Simulation summary

compound  functional  remark  diffusion barrier of the Ta_CuV_Cu pair [eV]
Ta migration in bulk fcc Cu  RPBE  the same calculation in r2SCAN missed its lab check  0.79